{"formula": "rhombohedral Si9C", "sg": "R3m", "case": "neutral vacant Si site (VSi) (site 3 of 9), supercell size: 40 atoms, chemical potential limit: C-rich", "xc": "PBEsol", "formation energy [eV]": 3.02}
{"formula": "monoclinic BiSb3SeTe5", "sg": "Cm", "case": "neutral H in an interstitial position (H_i), 30-atom cell, chemical potentials of the pure elements", "xc": "TPSS", "remark": "doubtful: it includes the strain energy of another functional's geometry", "formation energy [eV]": 1.30}
{"formula": "rhombohedral Mg2TaMoO6", "sg": "R3", "case": "neutral vacant Mg site (VMg) (site 1 of 2), 40-atom cell, chemical potentials of the pure elements", "xc": "PBEsol", "remark": "not the ground state", "formation energy [eV]": 2.63}
{"formula": "rhombohedral ordered AlP0.5As0.25Sb0.25", "sg": "R3m", "case": "neutral P-on-Al antisite (PAl) (next to 1 As and 3 Sb), 32-atom cell, chemical potentials of the pure elements", "xc": "r2SCAN", "formation energy [eV]": 1.90}